Zr3Ti3MgSe2 (P-62m) was studied in SevenNet-0 (machine-learned potential), where its wavenumber of the lowest-lying optical phonon at the Brillouin zone centre (negative if imaginary) equals 86.86 cm-1.
Within PET-OMAD-S (machine-learned potential), ordered Si0.5Ge0.25Sn0.25 (Pmm2) is found to have a wavenumber of the lowest-lying optical phonon at the Brillouin zone centre (negative if imaginary) of 32.31 cm-1.